{"formula": "α-cristobalite SiO2(101) with 4.9 single silanols per nm²", "case": "etch step (*O)SiF3 + CF2(g) → SiF3-CF2-*O (CF2 inserting into the Si-O back bond; once the site has reacted with 2 HF), 1.63 nm² cell", "xc": "r²SCAN+rVV10", "remark": "charges from the smooth valence density", "sum of the Bader charges of the atoms from the gas phase at the TS [e]": -0.19, "sum of the Bader charges of the atoms from the gas phase (products adsorbed) [e]": -0.10}